* uncovered (110) face of tungsten, surface W atom (bonded to H and 10 W, and to P of the adsorbate; level with the adsorbate-free surface's top heavy atom; one of 2 alike) beside reacted PH3 (split into HP (on W) and 2 × H (on W)), coverage 0.88 per nm²: PBEsol ΔSCF on r2SCAN+rVV10 geometries (remark: its lab check passed, but had no case like this; other products may be lower) core-level W 4f7/2 binding energy (from the Fermi level, calibrated to one measured line) 31.22 eV, core-level W 4f7/2 binding-energy shift (relative to the substrate's own line) -0.17 eV
* monoclinic HfO2(010) between W(110) electrodes with 5.6 more O per nm², W atom (bonded to 1 Cl at 2.58 Å and 10 W at 2.59 to 3.21 Å; bonded to the added Cl; in the electrode's outer plane) at Cl on O's site (2.1 Å into the monoclinic HfO2(010) from the electrode's outer plane) in a stack: LAK ΔSCF on r2SCAN geometries (remark: atoms' shifts narrowly missed their lab check; one small model of the interface; includes a wider rearrangement of the stack; atoms move off their sites) core-level W 4f7/2 binding energy (from the Fermi level, calibrated to one measured line) 30.77 eV, core-level W 4f binding-energy shift (relative to the mean line inside the electrode without the defect) -0.39 eV
* bare monoclinic HfO2(-111), W atom (in F5W; bonded to 5 F, and to 2 O of the surface) of reacted WF6 (split into F5W (on Hf and O) and F (on Hf)), coverage 0.76 per nm²: PBEsol ΔSCF on r2SCAN+rVV10 geometries (remark: its lab check passed, but had no case like this; its calibration, in a metal, may not carry over; other products may be lower; less sure, as electrons probably drifted into a level that the hole pulls down; functionals disagree widely; less sure for a transition metal in a compound) core-level W 4f7/2 binding energy (from the vacuum level of the adsorbate-free surface, calibrated to one measured line) 41.14 eV